Compound  Symmetry  System  Theory  Au–As nearest-neighbour bond length for charge -1 [Å]  Δr(Au) from the lattice site, q = -1 [Å]
cubic ordered AlSb0.75As0.25  P-43m  Au incorporated on the Al sublattice, alloy with an ordered atomic arrangement  HSE06  2.52  0.13